Simulation summary

Zr-site Nb in ZrSc2YSb2 (space group I4mm) (1 out of 5) was studied in HSE06, where its substitution energy E_sub equals 1.48 eV.
A neutral vacant Ta site (site 1 of 3) in MoTa3Si2C6 (space group P3m1) (48-atom host supercell) was studied in PBEsol+DMFT, where its highest long-lived on-site d-electron moment in the paramagnetic (PM) phase equals 0.276 μB and its max. d-shell μ_inst equals 1.754 μB.